Calculated properties

formula	system	method	remark	Δω_harm (¹²C→¹³C at both defect C atoms) [1/cm]
alpha-Al2O3	pair made of a carbon substitutional on aluminum and a carbon substitutional on aluminum, charge +2, Ci symmetry, local vibrational mode: the 4th highest of 6, shared by the defect's C and C	r2SCAN meta-GGA	its lab check passed, but had no case like this	-38.9